Computed values

AgInSeTe in #24 was studied in PET-OMat-S (machine-learned potential), where its energy of formation equals -0.35 eV/atom.